Calculated properties

ordered In0.5Ga0.5Se (space group P-6m2, #187); PET-OMat-S+D3(BJ) (machine-learned potential); formation energy from the elements: -0.51 eV/atom
neodymium chromite (space group Pm-3m, #221); DFT-PBEsol; formation energy from the elements: -2.75 eV/atom
CdZrO2Se (space group P4/mmm, #123); DFT (LDA); formation energy from the elements: -1.99 eV/atom
Ti4Si3C (space group Fmmm, #69); DFT-PBE (remark: doubtful: it includes the strain energy of another functional's geometry); formation energy from the elements: -0.14 eV/atom
Ta2S5 (space group C2/m, #12); DFT-PBEsol; formation energy from the elements: -0.67 eV/atom
Sc3Al2GaN6 (space group C2/m, #12); DFT-PBE (remark: doubtful: it includes the strain energy of another functional's geometry); formation energy from the elements: -1.21 eV/atom
ordered Zr0.5Ti0.5Te2 (space group P-3m1, #164); PBE+D3(BJ); formation energy from the elements: -0.79 eV/atom
Cu2SbI (space group P3m1); PBE+D3(BJ); formation energy from the elements: 0.04 eV/atom
Sr2AgAuP2 (space group P-6m2, #187); DFT-PBEsol (remark: doubtful: it includes the strain energy of another functional's geometry); formation energy from the elements: -0.86 eV/atom
Ti4CN3 (space group Pmmm, #47); PET-MAD-S 1.6 (machine-learned potential); formation energy from the elements: -1.79 eV/atom
Sr2MnTeO6 (space group I4/m); DFT-PBEsol (remark: not the ground state); formation energy from the elements: -2.08 eV/atom
Pb2ZrSnO6 (space group P4/mmm); revPBE; formation energy from the elements: -1.75 eV/atom
NbRu3O8 (space group Cmmm, #65); SevenNet-l3i5 (machine-learned potential); formation energy from the elements: -1.38 eV/atom
TaCoNiAl (space group P4mm, #99); PET-OMat-S (machine-learned potential); formation energy from the elements: -0.42 eV/atom
TaZr2C2Si (space group P3m1, #156); rev-vdW-DF2 (remark: doubtful: it includes the strain energy of another functional's geometry); formation energy from the elements: -0.84 eV/atom
ordered Cd0.75Zn0.25Se (space group P3m1, #156); DFT-PBEsol; formation energy from the elements: -0.57 eV/atom
ordered SnGe0.5Si1.5N4 (space group Pm, #6); DFT (LDA) (remark: doubtful: it includes the strain energy of another functional's geometry); formation energy from the elements: -0.73 eV/atom
KTiPI (space group R3m, #160); DFT-PBEsol; formation energy from the elements: -0.80 eV/atom
quartz (silica) (space group P3221, #154); AM05; formation energy from the elements: -2.74 eV/atom; vs measured: formation enthalpy = -910.94 kJ/mol (alpha, 298 K)
ordered Sn0.25Ge0.5Si0.25O2 (space group P2/m, #10); PBE+D3(BJ) (remark: doubtful: it includes the strain energy of another functional's geometry); formation energy from the elements: -1.82 eV/atom
ordered MgS0.25Se0.25Te0.5 (space group Cm, #8); DFT-PBEsol; formation energy from the elements: -1.04 eV/atom
silver orthoborate (space group R-3c, #167); BLYP (remark: doubtful: it includes the strain energy of another functional's geometry); formation energy from the elements: -1.06 eV/atom
TaNb5Mo6Al4 (space group C2); vdW-DF (remark: doubtful: it includes the strain energy of another functional's geometry); formation energy from the elements: -0.20 eV/atom
Ti3NbN4 (space group P4/mmm, #123); MACE-MPA-0 (machine-learned potential); formation energy from the elements: -1.57 eV/atom